amorphous InGaZnO4 of low density (5.24 g/cm³), O atom (bonded to 2 In and 2 Zn; 3.38 Å from the defect) at an O vacancy (charge 0; the missing O was bonded to 2 In and 1 Zn; nearest metals In at 1.8 Å, Zn at 2.1 Å, In at 2.5 Å, Ga at 3.1 Å and Ga at 3.6 Å) / LAK on r2SCAN geometries (remark: such values missed their lab check; a learned potential made the glass; the sign means little, as η is near 1) / nuclear quadrupole coupling constant C_Q of ¹⁷O: 2.03 MHz